Calculated properties

Formula & Space group & Case & Method & Remark & Formation energy E$_f$ [eV] \\
\hline
Os3Sn15O14 & Cm & neutral Sn vacancy (site 5 of 11), 32-atom cell, from the pure elements & DFT-PBEsol & doubtful & 5.14 \\